Calculated properties

Q: What does HISS give for monoclinic Cu2SiTe3 (#9)?
A: The calculated E_g is 1.08 eV.